{"formula": "CsCuAlF6", "sg": "C2", "case": "at the lattice parameters of CsAgAlF6", "xc": "DFT-HSE06", "remark": "without LO-TO splitting", "top zone-centre optical mode [cm^-1]": 619}
{"formula": "RuAgZnSn", "sg": "F-43m", "case": "at the lattice parameters of RuRhZnSn", "xc": "MACE-MPA-0 (machine-learned potential)", "remark": "without LO-TO splitting", "top zone-centre optical mode [cm^-1]": 192}
{"formula": "MoRuIrO6", "sg": "P3m1", "case": "-1% (0001) biaxial strain", "xc": "HSE12s", "calculated band gap [eV]": 0.00}
{"formula": "BeTe", "sg": "F-43m", "case": "+2.25% shear strain between [110] and [001]", "experiment": "unstrained BeTe (F-43m): band gap = 2.8 eV", "xc": "DFT-r2SCAN", "calculated band gap [eV]": 2.27}
{"formula": "Hf2ZrTi3N6", "sg": "C2/m", "case": "+0.8% uniaxial strain along [100]", "xc": "DFT-HSE06", "calculated band gap [eV]": 0.00}
{"formula": "Ba4Pt2ZnCuSb4", "sg": "Imm2", "case": "uniaxial strain ε = -3% along [001]", "xc": "DFT-r2SCAN", "remark": "without LO-TO splitting", "top zone-centre optical mode [cm^-1]": 198}
{"formula": "In4Al3PAs6", "sg": "R3m", "xc": "GW (G₀W₀@r2SCAN)", "calculated band gap [eV]": 1.27}
{"formula": "ScZrRuFe", "sg": "F-43m", "xc": "DFT-PBEsol", "near-Fermi-level density of states (DOS, window half-width ≈ 0.2 eV) [states/eV per atom]": 0.765, "average electron speed at the Fermi level [10⁵ m/s]": 3.946, "G_Hill [GPa]": 73.17, "VRH Young's modulus [GPa]": 191.5, "stiffness matrix element C11 [GPa]": 304.0, "stiffness matrix element C12 [GPa]": 97.87}
{"formula": "PdFeOTe", "sg": "P4/nmm", "case": "-1.5% uniaxial strain along [110]", "xc": "DFT-PBEsol", "near-Fermi-level density of states (DOS, window half-width ≈ 0.2 eV) [states/eV per atom]": 0.791, "spin polarisation near the Fermi level [%]": -38.20, "highest spin magnetic moment among all atomic sites [μ_B]": 2.697, "E(ε) − E(0) [meV atom⁻¹]": 2.418, "axial stress under uniaxial loading (tensile positive) [GPa]": -3.515}
{"formula": "Pb5SnS2Te4", "sg": "Pm", "case": "(100) biaxial strain, ε∥ = -3.6%, ε⊥ = 0", "xc": "DFT-r2SCAN", "calculated direct band gap [eV]": 0.456}
{"formula": "Cu3AgCl4", "sg": "I-42m", "case": "+0.8% (001) biaxial strain", "xc": "r2SCAN+D4", "average volume per atom [Å^3/atom]": 20.6}
{"formula": "Sr4Sc4In3Ga", "sg": "I4mm", "xc": "DFT-PBEsol", "unit cell dimension a [Å]": 6.920, "unit-cell parameter c [Å]": 15.17, "calculated density [g/cm³]": 4.317, "mean NN distance [Å]": 3.020, "shortest center-to-vertex distance in the In coordination polyhedron [Å]": 2.943, "d_max from In to its first coordination shell [Å]": 3.627}